{"compound": "La3IrGa3Si2", "space_group": "P-62m", "method": "r2SCAN", "principal EFG component V_zz at the Ir site [×10²¹ V/m²]": 3.79, "iridium electric field gradient (EFG) asymmetry parameter": 0.00}
{"compound": "Pd5Pt2Ga3", "space_group": "C2/m", "method": "r2SCAN", "principal EFG component V_zz at the Pt site [×10²¹ V/m²]": -10.8, "platinum electric field gradient (EFG) asymmetry parameter": 0.13}
{"compound": "Pd2Au2In3", "space_group": "Cmmm", "method": "r2SCAN", "principal EFG component V_zz at the Au site [×10²¹ V/m²]": 10.5, "gold electric field gradient (EFG) asymmetry parameter": 0.86}
{"compound": "La5Ir2Zn5", "space_group": "C2/m", "method": "r2SCAN", "principal EFG component V_zz at the Ir site [×10²¹ V/m²]": 31.4, "iridium electric field gradient (EFG) asymmetry parameter": 0.18, "absolute value of the nuclear quadrupole coupling constant of iridium [MHz]": 620, "highest-frequency Ir NQR line [MHz]": 311}
{"compound": "CsK2IrO4", "space_group": "I4/mmm", "method": "r2SCAN", "principal EFG component V_zz at the Ir site [×10²¹ V/m²]": 26.2, "iridium electric field gradient (EFG) asymmetry parameter": 0.00, "absolute value of the nuclear quadrupole coupling constant of iridium [MHz]": 517, "highest-frequency Ir NQR line [MHz]": 258}
{"compound": "ZnIrTeO6", "space_group": "P-31c", "method": "r2SCAN", "principal EFG component V_zz at the Ir site [×10²¹ V/m²]": -24.4, "iridium electric field gradient (EFG) asymmetry parameter": 0.54}
{"compound": "Sr2RhIrIn4", "space_group": "Amm2", "method": "r2SCAN", "principal EFG component V_zz at the Ir site [×10²¹ V/m²]": 15.6, "iridium electric field gradient (EFG) asymmetry parameter": 0.23, "absolute value of the nuclear quadrupole coupling constant of iridium [MHz]": 308, "highest-frequency Ir NQR line [MHz]": 155}
{"compound": "La2Ir2Si2C", "space_group": "C2/m", "method": "r2SCAN", "principal EFG component V_zz at the Ir site [×10²¹ V/m²]": -6.23, "iridium electric field gradient (EFG) asymmetry parameter": 0.68}